compound, symmetry, experimental value, theory, calculated bandgap energy [eV]
rhombohedral Zn2SeTe, R3m, "ZnSe0.5Te0.5 (alloy, F-43m): band gap = 2.12 eV", AM05, 0.7